At the r²SCAN+D3(BJ) level, monoclinic TaMo3S7Te in Cm, No. 8 ((100) plane strained biaxially by -1.5%, remaining dimensions unchanged) shows an E_strain of 7.514 meV per atom and a mean in-plane stress (negative in compression) of -4.059 GPa. At the DFT-PBEsol level, Hf2GeSiO8 in I-4 (-1.2% biaxial strain in the (110) plane) shows an E_strain of 3.773 meV per atom and a mean in-plane stress (negative in compression) of -4.761 GPa. At the DFT-PBEsol level, cubic BeLa3PS4 in P-43m, No. 215 ((001) plane strained biaxially by +1%) shows an E_strain of 1.372 meV per atom and a mean in-plane stress (negative in compression) of 0.918 GPa. At the DFT-PBEsol level, trigonal ordered Ge0.625Si0.375 in P3m1, No. 156 (+3.6% [1-100] uniaxial strain) shows an E_strain of 11.64 meV per atom and a stress along the uniaxial loading direction (positive for tension) of 4.758 GPa. At the RPBE level, orthorhombic ordered In0.5Ga0.5Se0.5Te0.5 in Fmmm, No. 69 ((001) plane strained biaxially by +2.25%) shows an E_strain of 3.646 meV per atom and a mean in-plane stress (negative in compression) of 0.842 GPa. According to PET-MAD-S 1.6 (machine-learned potential), trigonal GaIn5N6 in P3m1, No. 156 ((11-20) plane strained biaxially by +1.5%) has an E_strain of 5.095 meV per atom and a mean in-plane stress (negative in compression) of 3.655 GPa. According to rigid-ion Morse (force field), TiGeO4 in Cmmm (+1.6% biaxial strain in the (001) plane, other dimensions held) has an E_strain of 8.337 meV per atom and a mean in-plane stress (negative in compression) of 7.998 GPa. At the DFT-PBEsol level, hexagonal LaRh3Ga2 in P6/mmm, No. 191 ((0001) plane strained biaxially by -1%) (remark: doubtful) shows an E_strain of 2.366 meV per atom. At the DFT (LDA) level, w-aluminium nitride ((0001) plane strained biaxially by -0.75%) shows an E_strain of 1.719 meV per atom and a mean in-plane stress (negative in compression) of -3.624 GPa. According to EAM (force field), Ti3MoCo2 in Fmm2 (+2% uniaxial strain along [100]) has an E_strain of 2.491 meV per atom and a stress along the uniaxial loading direction (positive for tension) of 2.559 GPa. At the PET-OMat-S+D3(BJ) (machine-learned potential) level, rhombohedral Y2Sc3N5 in R-3m, No. 166 ((0001) plane strained biaxially by -0.5%) shows an E_strain of 0.836 meV per atom and a mean in-plane stress (negative in compression) of -2.137 GPa. According to DFT (LDA), hexagonal ordered W0.5Mo0.5S2 in P-6m2, No. 187 ((0001) plane strained biaxially by -1%) has an E_strain of 3.419 meV per atom and a mean in-plane stress (negative in compression) of -3.300 GPa. According to MACE-MPA-0 (machine-learned potential), orthorhombic ZrSb2 (zirconium diantimonide) in Fddd, No. 70 ((100) plane strained biaxially by -2.25%, remaining dimensions unchanged) has an E_strain of 18.50 meV per atom and a mean in-plane stress (negative in compression) of -6.186 GPa. At the MEAM (force field) level, trigonal MnFe2Ni9 in P-3m1, No. 164 ((0001) plane strained biaxially by +4.5%, remaining dimensions unchanged) shows an E_strain of 51.70 meV per atom and a mean in-plane stress (negative in compression) of 14.41 GPa. At the rSCAN level, monoclinic ordered In0.25Ga0.75As in Cm, No. 8 ((100) plane strained biaxially by +0.8%) shows an E_strain of 1.432 meV per atom and a mean in-plane stress (negative in compression) of 1.207 GPa. According to GFN1-xTB (tight binding), hexagonal W3HfS8 in P-6m2, No. 187 ((0001) plane strained biaxially by -3%, remaining dimensions unchanged) has an E_strain of 23.30 meV per atom and a mean in-plane stress (negative in compression) of -7.301 GPa. At the EAM (force field) level, tetragonal Fe4Pt5Ni7 in P-4m2, No. 115 (+1.5% shear deformation between [100] and [001]) shows an E_strain of 0.758 meV per atom and a shear stress τ of 1.361 GPa. According to PET-OMAD-S (machine-learned potential), SrPbSiGeO6 in Pmmm (+3% biaxial strain in the (001) plane) has an E_strain of 24.34 meV per atom and a mean in-plane stress (negative in compression) of 11.59 GPa. According to DFT-PBEsol, monoclinic Mg3Cd4SeTe6 in Cm, No. 8 ((001) plane strained biaxially by -1%) has an E_strain of 1.107 meV per atom and a mean in-plane stress (negative in compression) of -0.496 GPa. At the Stillinger-Weber (force field) level, trigonal ordered Cd0.5Hg0.5S0.5Te0.5 in P3m1, No. 156 ((0001) plane strained biaxially by -1.5%, remaining dimensions unchanged) shows an E_strain of 4.832 meV per atom and a mean in-plane stress (negative in compression) of -1.809 GPa. At the DFT-r2SCAN level, rhombohedral ordered MgSn0.5Si0.5O3 in R3, No. 146 ((0001) plane strained biaxially by -1.5%) shows an E_strain of 7.048 meV per atom and a mean in-plane stress (negative in compression) of -7.580 GPa. According to MACE-MPA-0 (machine-learned potential), tetragonal ordered Zr0.25Ti0.75Se2 in P-4m2, No. 115 ((100) plane strained biaxially by +2%, remaining dimensions unchanged) has an E_strain of 3.829 meV per atom and a mean in-plane stress (negative in compression) of 1.184 GPa. According to Stillinger-Weber (force field), trigonal ordered CdS0.5Se0.5 in P3m1, No. 156 (+0.5% [11-20] uniaxial strain) has an E_strain of 0.187 meV per atom and a stress along the uniaxial loading direction (positive for tension) of 0.430 GPa. At the PET-OMAD-S (machine-learned potential) level, monoclinic YSc3InN5 in Cm, No. 8 ((010) plane strained biaxially by -1.5%, remaining dimensions unchanged) shows an E_strain of 7.924 meV per atom and a mean in-plane stress (negative in compression) of -7.250 GPa. At the DFT-PBEsol level, In2Ga2SSe3 in P3m1 (-3% uniaxial strain along [11-20]) (remark: doubtful: it includes the strain energy of another functional's geometry) shows an E_strain of 3.216 meV per atom. At the MACE-MPA-0 (machine-learned potential) level, CsGeI3 in R3m (+0.5% biaxial strain in the (11-20) plane) shows an E_strain of 0.141 meV per atom and a mean in-plane stress (negative in compression) of 0.098 GPa. At the vdW-DF-C09 level, monoclinic AlGaHfMoO8 in Cm, No. 8 ((010) plane strained biaxially by -2.4%) shows an E_strain of 15.36 meV per atom and a mean in-plane stress (negative in compression) of -8.554 GPa. At the CHGNet 0.3.0 (machine-learned potential) level, orthorhombic ordered GaAs0.8Sb0.2 in Imm2, No. 44 ((010) plane strained biaxially by +1%) shows an E_strain of 0.516 meV per atom and a mean in-plane stress (negative in compression) of 0.287 GPa. At the GFN1-xTB (tight binding) level, rhombohedral Ti8C5 in R-3m, No. 166 ((0001) plane strained biaxially by +1.5%) shows an E_strain of 5.845 meV per atom and a mean in-plane stress (negative in compression) of 4.978 GPa. According to GFN1-xTB (tight binding), triclinic Si2GeN4 in P1, No. 1 (+1% [010] uniaxial strain) has an E_strain of 0.690 meV per atom and a stress along the uniaxial loading direction (positive for tension) of 2.014 GPa. According to PET-OMAD-S (machine-learned potential), monoclinic Ta2NbSbO10 in Pm, No. 6 (+2% [100] uniaxial strain) has an E_strain of 6.229 meV per atom and a stress along the uniaxial loading direction (positive for tension) of 6.423 GPa. According to DFT-PBEsol, trigonal ordered HgSe0.5Te0.5 in P3m1, No. 156 (-1.2% [11-20] uniaxial strain) has an E_strain of 0.481 meV per atom and a stress along the uniaxial loading direction (positive for tension) of -0.416 GPa.